monoclinic LaTaO4 (P21/c), Ta vacancy; DFT-HSE06; transition level above valence band (+3/+2) 1.26 eV
Sr4Bi2S (strontium bismuth sulfide) (Cmce); r²SCAN with spin–orbit coupling (remark: The undoped crystal's own electrons and holes change the coefficient by 10 μV/K or more up to 10¹⁸ per cm³ at 900 K, and the second set's often at heavier doping and lower temperature too. Those values hang on the gap, and on giving electrons and holes the same relaxation time. r2SCAN usually makes a gap too narrow. HSE06 gives these bands a gap of 0.62 eV); undoped conductivity over relaxation time (a, 300 K) 2.3e-06 ×10¹⁸ per Ω m s; undoped conductivity over relaxation time (b, 300 K) 2.8e-06 ×10¹⁸ per Ω m s
intermetallic Pd5Pt6Au (Immm), 197Au Mössbauer spectrum; DFT-r2SCAN; quadrupole splitting (Au) 0.06 mm/s
intermetallic Ni4PtGa (Imma); r²SCAN with spin–orbit coupling; magnetic anisotropy constant 0.34 MJ/m³; magnetic anisotropy energy 0.077 meV per magnetic atom; magnetic anisotropy field 2.3 T; magnetic hardness parameter 1.77; bound on the energy product 28 kJ/m³
intermetallic BaPdPt2In4 (R-3m); DFT-r2SCAN; field gradient Vzz (Pd) -0.16 ×10²¹ V/m²
intermetallic CrNiPd4 (C2/m); r²SCAN with spin–orbit coupling; magnetic anisotropy constant 0.32 MJ/m³; magnetic anisotropy energy 0.085 meV per magnetic atom
K6FeF12 (potassium iron fluoride) (R-3); DFT-HSE06; calculated least direct gap 2.34 eV
VTe2/1L BiOI contact; r²SCAN+rVV10 with HSE06 band edges (remark: this method failed a lab check: a barrier's change between two contacts, against spectra); electron barrier -0.087 eV
AuInS2 (gold indium sulfide) (R-3m), 197Au Mössbauer spectrum; DFT-r2SCAN; quadrupole splitting (Au) -5.29 mm/s; field gradient Vzz (Au) -49.9 ×10²¹ V/m²; field gradient's asymmetry (Au) 0.00
KLi4NbO5 (P-1), W on Nb's site, in the growth that favours it most; r²SCAN with HSE06 band edges; formation energy with Fermi level in mid gap -0.52 eV
BaY2O4 (barium yttrium oxide) (Pnma), Ba self-interstitial, at the chemical potential limit most favorable to the defect; r²SCAN with HSE06 band edges; formation energy with Fermi level in mid gap 3.53 eV
ZrCl3 (zirconium chloride) (P6_3/mcm); DFT-r2SCAN; cohesive energy 4.43 eV per atom